| formula | functional | energy change from the start [eV] |
|---|---|---|
| Si: the Si(001) surface with 3 N and 2 O added, structure fdc84d | r2SCAN | -5.67 |